Task: estimate the r2SCAN+rVV10 result for the etch step (*Si)SiBr3 + HBr(g) → *SiH + SiBr4(g) (HBr breaking the last Si-Si back bond; once the site has reacted with 2 HBr) on Si(100)-(2×1), with one H on each dimer atom (1.18 nm² cell) (remark: may include the relief of strain in an etched pit).
Answer: final-state length of the newly formed Si–H bond 1.48 angstrom

Task: estimate the r2SCAN+rVV10 result for the etch step H(g) → H (on its neighbour Si), with the surface's Ge-Si parted (the first reaction of H• near the Ge-Si dimer bond of (*Si)2(*SiCl)GeCl) on Si0.5Ge0.5(100)-2×1 capped with one Cl per dimer atom (site with one Si atom initially bonded to one Cl (2.04 Å) and three Ge (2.38, 2.39, 2.46 Å), 1.22 nm² surface cell) (remark: its electronic state is in doubt; one random arrangement of the alloy).
Answer: product-state length of the new Si-H bond 1.49 angstrom